Computed values

Compound	Case	Functional	Remark	Result
OH-functionalized amorphous SiO$_{2}$ (4.1 groups/nm²)	reaction O-H* + Zr(NMe2)4 → O-Zr(NMe2)3* + HNMe2 (first ligand exchange), periodic cell with a 1.45 nm² cross section	r2SCAN+rVV10	this method missed its lab check on barriers; a higher saddle may lie on the way; a lower path may exist; one patch of a glass that a learned potential made; other bonds change too; the saddle covers only a later part of the step	E$_{TS}$ − E$_{IS}$ (activation barrier from the start of the path) 0.24 eV; saddle-point energy relative to the reactant asymptote -2.32 eV; largest energy rise from any state to any later state along the reaction coordinate, including product desorption 0.93 eV
fluorine-terminated germanium (110) with one Ge-F bond per top-layer atom	etch step (*Ge)(*GeF)2GeF + H2O(g) → (*Ge)(*GeF)GeF(OH) + *GeHF (H2O breaking the Ge-Ge chain bond), periodic slab with a lateral area of 1.36 nm²	r2SCAN+rVV10	this method missed its lab check on barriers	E$_{a}$ (from the adsorbed state) 1.65 eV; saddle-point energy relative to the separated-reactant asymptote 1.03 eV; activation energy of the reverse reaction 0.73 eV
(001)-(2×1) surface of Si, clean away from the reaction site	reaction Ga(CH3)2* → GaCH3* + CH3* (decomposition of an adsorbed fragment; the group's CH3 moves to a surface Si atom that is three or more bonds from its site, and its Ga atom bonds to a surface Si atom that is two bonds from its site) at the two atoms of one dimer (Si-Ga(CH3)2 and Si-CH3), 2.36 nm² slab cell	rev-vdW-DF2//r2SCAN+rVV10	r2SCAN+rVV10 missed its lab check on barriers; a state with two lone dangling bonds may have a lower, spin-polarized form; the reference surface relaxed to a lower form	E$_{a}$ 0.19 eV; reverse reaction barrier 1.06 eV
clean (110)-oriented GaAs surface	reaction CCl4(g) → CCl3* + Cl* (dissociative adsorption; CCl3 goes to the As atom and Cl to the Ga atom) at two top atoms that face each other across a trough (bare Ga and bare As), 1.35 nm² slab cell	rev-vdW-DF2//r2SCAN+rVV10	r2SCAN+rVV10 missed its lab check on barriers; its electronic state is in doubt; the path was followed in a higher electronic state	E$_{a}$ from the adsorbed state 0.41 eV; ΔE$_{TS}$ with reactants at infinite separation as reference 0.03 eV; reverse reaction barrier 1.32 eV; overall reaction barrier, maximum energy rise from any state to a subsequent state 0.41 eV
fluorinated β-Ga$_{2}$O$_{3}$(010), θ(F) = 11.6 nm⁻²	ligand transfer F* + PCl3 → Cl* + PFCl2, which hands Cl to a top Ga atom (originally bonded to 3 F and 2 O), lateral cell area of 1.37 nm²	HSE06-D3(BJ)//r2SCAN+rVV10	r2SCAN+rVV10 missed its lab check on barriers; the surface is metastable, as it has a lower form	E$_{a}$ from the adsorbed state 0.62 eV; saddle-point energy relative to the separated reactants -0.20 eV; barrier for the reverse step, starting from the adsorbed products 0.94 eV
α-Al$_{2}$O$_{3}$(0001) slab with a fluorinated surface holding 15.3 F per nm²	ligand transfer F* + AlH(CH3)2 → H* + AlF(CH3)2, which hands H to a top Al atom (originally bonded to 3 O and 3 F), lateral cell area of 1.37 nm²	ωB97M-V//r2SCAN+rVV10	r2SCAN+rVV10 missed its lab check on barriers; a lower path may exist	E$_{a}$ from the adsorbed state 1.67 eV; saddle-point energy relative to the separated reactants 1.26 eV; reverse activation energy from an intermediate 1.51 eV; maximum energy climb along the path through desorption, from any state to a later one 1.67 eV
clean InAs(001)-β2(2×4)	reaction SiH4(g) → SiH3* + H* (dissociative adsorption; SiH3 goes to the As atom and H to the In atom) at a threefold atom at the trench's edge and the dimer atom that it bears (bare In and bare As), 2.96 nm² cell	RPBE//r2SCAN+rVV10	r2SCAN+rVV10 missed its lab check on barriers	E$_{a}$ from the adsorbed state 1.07 eV; ΔE$_{TS}$ with reactants at infinite separation as reference 1.28 eV; reverse reaction barrier 1.19 eV; overall reaction barrier, maximum energy rise from any state to a subsequent state 1.28 eV